{"compound": "tetragonal Cl7 Cs2 K1 Mn2", "space_group": "I4/mmm", "method": "r2SCAN+U+rVV10", "calculated Eg (direct) [eV]": 4.81}
{"compound": "rhombohedral Br3 Cl3 Na8 O1", "space_group": "R-3m", "method": "HSE06", "calculated Eg (direct) [eV]": 3.78, "calculated band gap with SOC [eV]": 3.78}